Formula & Space group & System & Theory & Remark & Result \\
\hline
gaseous C2H5 & - & name: ethyl radical & CCSD(T)//ωB97X-D3(BJ) & not checked against measurements & vertical ionization energy 8.54 eV \\
CCC on Co/Si-terminated CoSi(100) & - & - & rev-vdW-DF2 & this method missed its lab check & formation energy (against CH4(g) and H2(g)) 5.83 eV \\
amorphous InGaZnO4 & - & O atom (bonded to 2 Ga and 1 Zn; 3.49 Å from the defect) at an O vacancy (charge +2; the missing O was bonded to 1 In and 2 Zn; nearest metals In at 2.2 Å, Zn at 2.4 Å, Zn at 2.5 Å, Ga at 2.7 Å and Ga at 2.8 Å) & r²SCAN & such values missed their lab check; a learned potential made the glass & quadrupole coupling C_Q of ¹⁷O 6.32 MHz; field-gradient asymmetry η 0.48 \\
SiO$_{2}$ (silica) & P3$_{1}$21 & α-quartz structure, in tension along [0001], other stresses relaxed & r²SCAN & - & transverse strain (perpendicular to the load and to [2-1-10], at 1% tensile strain) -0.1 %; transverse strain (perpendicular to the load and to [2-1-10], at 2.5% tensile strain) -0.3 %; transverse strain (perpendicular to the load and to [2-1-10], at 5% tensile strain) -0.4 %; transverse strain (perpendicular to the load and to [2-1-10], at 7.5% tensile strain) -0.5 %; transverse strain (perpendicular to the load and to [2-1-10], at 10% tensile strain) -0.5 %; transverse strain (perpendicular to the load and to [2-1-10], at 12.5% tensile strain) -1.2 % \\
TiF$_{3}$* → TiF$_{2}$* + F* on N/Ti-terminated TiN(100) & - & - & harmonic transition-state theory on rev-vdW-DF2 & this method missed its lab check on barriers & log10 of the forward rate constant in s⁻¹ (200 °C) -2.2; log10 of the forward rate constant in s⁻¹ (300 °C) 0.4; log10 of the forward rate constant in s⁻¹ (400 °C) 2.2; log10 of the backward rate constant in s⁻¹ (300 °C, per site at unit coverages) 5.0 \\
zinc-blende GeSi & F$\bar{4}$3m & nitrogen diffusing interstitially, an ordered alloy, path: the lowest for long-range travel, charge -1 & r²SCAN & not checked against measurements & migration barrier 1.19 eV; migration volume (positive if pressure raises the barrier) -0.9 Å³; slope of the migration barrier with tensile biaxial strain in the (001) plane (minimum over orientations) -99 meV/%; slope of the migration barrier with tensile biaxial strain in the (001) plane (maximum over orientations) 216 meV/%; slope of the migration barrier with tensile strain under uniaxial stress along [110] (minimum over orientations) -48 meV/%; slope of the migration barrier with tensile strain under uniaxial stress along [110] (maximum over orientations) 178 meV/% \\
amorphous indium gallium zinc oxide with an atomic ratio of In:Ga:Zn = 1:2:1 & - & O atom (bonded to 1 In, 2 Ga and 1 Zn at 1.91 to 2.21 Å), defect-free, quenched sample 1 & r²SCAN with semicore states & such values missed their lab check; a learned potential made the glass & quadrupole coupling C_Q of ¹⁷O 2.98 MHz \\
the reaction SiHN(C(CH3)(NCH3))(CH3)* → Me-amd* + SiH* on Ru(0001) & - & Me-amd: N,N'-dimethylacetamidinate & harmonic transition-state theory on RPBE//rev-vdW-DF2 & - & log10 of the forward rate constant in s⁻¹ (200 °C) 12.8; log10 of the forward rate constant in s⁻¹ (300 °C) 13.0; log10 of the forward rate constant in s⁻¹ (400 °C) 13.1; log10 of the backward rate constant in s⁻¹ (300 °C, per site at unit coverages) 8.5 \\